With r2SCAN, we obtain for ThIrSn (space group P-62m, no. 189) a bulk modulus of 142 GPa.
With r2SCAN, we obtain for Lu7Pt3 (space group P63mc, no. 186) a density of 12.10 g/cm³, an energy above competing phases of 40 meV/atom, a cohesive energy of 5.61 eV/atom and a states at Fermi level of 1.08 per eV per atom.
With r2SCAN+rVV10, we obtain for Cs2CdTe2 (space group Ibam, no. 72) a calculated least direct gap of 2.49 eV.
Calculations on In2SiTe (space group I-42d) with HSE06 yield a net moment of 0.00 μB per atom.
Calculations on the (114) surface of AgGa3P2Te2 (space group P-4m2) with r2SCAN+rVV10 yield a semilocal ionisation energy of 4.73 eV and a semilocal electron affinity of 4.25 eV.
With PBEsol, we obtain for Ta3Rh(211) surface (space group Pm-3n, no. 223) a work function of 4.17 eV.
Calculations on the (210) surface of Ba6ZrS8 (space group Fm-3m) with r2SCAN+rVV10 yield a surface energy of 0.65 J/m².
With r2SCAN, we obtain for Ta5Nb5Mo2(40-1) surface (space group C2/m, no. 12) a surface energy of 2.63 J/m².
Calculations on Co4GaSe8 (space group F-43m) with r2SCAN yield an energy of formation of -0.38 eV per atom.
Calculations on Fe at the Ga position (FeGa) in Ga3AlN4 (space group Cm, no. 8) with r2SCAN, against HSE06's band edges yield a defect's donor level, below the conduction-band bottom of 3.05 eV, a defect's acceptor level, above the valence-band top of 3.23 eV and a defect's deepest level, from the nearer band edge of 0.68 eV.
With r2SCAN, we obtain for the (121) surface of Cr4Re (space group I4/m) a surface energy of 2.78 J/m².
Calculations on NdNi6Ge4(20-21) surface (space group P-6m2, no. 187) (nonmagnetic calculation) with r2SCAN yield a surface energy of 1.37 J/m².
Calculations on a Co interstitial (Co_i) in Fe7Ni3 (space group C2/m, no. 12) with r2SCAN yield a change of the cell's net moment with one Co atom added of 1.84 μB.
Calculations on Sc3MoN4 (space group P2/c, no. 13) with HSE06 yield a calculated band gap of 1.28 eV.
With derived from HSE06, and from the study of self-trapping (r2SCAN, with the carrier's self-interaction removed), with any spin-orbit correction, we obtain for spinel zinc gallate (space group Fd-3m, no. 227) a calculated band gap, with any spin-orbit shift, less the depth of the self-trapped hole's level of 3.44 eV.
With r2SCAN, we obtain for Fe3GaGe2 (space group P6/mmm, no. 191) a mean energy of a set of vacancies of 1.84 eV.